formula	space group	system	functional	result
LaIr2Al3	P6/mmm	-	MACE-MPA-0 (machine-learned potential)	lowest optical phonon frequency at Γ (imaginary shown as negative) 63.18 cm^-1
Sr₂RuGa	#160	-	r2SCAN+rVV10	density of states within about 0.2 eV of the Fermi energy 0.781 states/eV per atom; mean Fermi velocity ⟨vF⟩ 3.911 10⁵ m/s
InGaZnO4	R3m	at 2.5 GPa	G0W0+BSE	n(589 nm) with excitonic effects 2.015
In3AlPAs3	Pmm2	at 4 GPa	DFT-r2SCAN	volume per atom 24.9 Å^3/atom
Tl₄AgBr₃I₂	#12	-	DFT-PBEsol	lowest optical phonon frequency at Γ (imaginary shown as negative) 18.92 cm^-1; average high-frequency dielectric constant 6.213; mean long-wavelength refractive index 2.493
ZrV2S2Se4	C2	-	PBEsol+DMFT	largest lasting magnetic moment of any d shell in the paramagnetic regime 0.966 μB; maximum equal-time d-shell moment 1.984 μB; quasi-particle mass in units of the bare band mass 1.854
HgBe4S5	I-4m2	-3% uniaxial strain along [110]	PET-OMAD-S+D3(BJ) (machine-learned potential)	strain energy Es 3.725 meV/atom; uniaxial stress σ (positive in tension) -2.481 GPa
BaPbHf₂O₆	#44	-	DD-r2SCANH+SOC	calculated band-gap energy 5.22 eV